First-principles data

Crystal; Symmetry; Method; J_s [T]; FM stabilisation energy against the most favourable competing order [meV per magnetic atom]
Sr2FeAlO6; Fm-3m; r²SCAN; 0.00; -32